magnesium zinc aluminum oxide (MgZnAl4O8) (F-43m, cubic) | revPBE+D3 (remark: doubtful: it includes the strain energy of another functional's geometry) | energy relative to the composition-weighted average of ZnAl2O4 and MgAl2O4 in their Fd-3m forms -1.280 meV/atom